crystal  symmetry  case  theory  remark  result
Nb₃TiRh₂  P4mm  using the Hf₃TiRh₂ cell parameters  PET-OMat-S (machine-learned potential)  -  lowest optical phonon at the zone centre (negative if imaginary) 45.36 cm⁻¹
Mg₃Sc₄Rh  P4/mmm  -  PBEsol  without LO-TO splitting  highest zone-center phonon frequency 270 cm⁻¹
SnSi3  P-4m2  +3% uniaxial strain along [100]  HSE06  -  computed smallest direct gap 0.720 eV
Ba₆SeTe₃S₂  C2  -  PBEsol  -  formation energy -1.93 eV per atom
Ag₂NiSi  P6₃/mmc  -  HSE06  doubtful: it includes the strain energy of another functional's geometry  formation energy 0.05 eV per atom
Sr₂RuH₆  Fm-3m  +3% (001) biaxial strain, out-of-plane dimension fixed  PBEsol  -  static dielectric constant 11.7
MgAg2SnS4  P-42m  -  PBEsol  without LO-TO splitting  highest zone-center phonon frequency 339 cm⁻¹
B₃N₂P  I-4m2  external pressure of 5 GPa  r²SCAN  -  lowest optical phonon at the zone centre (negative if imaginary) 369.0 cm⁻¹; mean lattice thermal conductivity at 300 K 207.0 W/(m K); lattice thermal conductivity across the c axis at 300 K 232.6 W/(m K); mean lattice thermal conductivity at 300 K with a single isotope of each element 229.4 W/(m K)
1T-zirconium ditelluride  P-3m1  +2% axial strain in the [11-20] direction  LDA  -  lowest optical phonon at the zone centre (negative if imaginary) 103.7 cm⁻¹
Bi₂O₂BrI  P4mm  -  PET-OMat-S+D3(BJ) (machine-learned potential)  -  bulk modulus 37 GPa
NbNi₄  I4/m  using the NbPt₄ cell parameters  HSE06  without LO-TO splitting  highest zone-center phonon frequency 131 cm⁻¹
Na₂TiSe₃  Imm2  -  PBE0+SOC  -  computed band gap 3.16 eV